Computed values

orthorhombic MnFeIr [Cmcm]
functional: r²SCAN
volume: 13.4 Å³ per atom

triclinic HfZrSnO6 [P-1]
functional: r2SCAN+rVV10
density: 7.62 g/cm³
energy above competing phases: 51 meV/atom
cohesive energy: 6.85 eV/atom